Calculations on tetragonal TiWMn in I4mm, #107 with SCAN yield a volume of 13.9 Å³ per atom.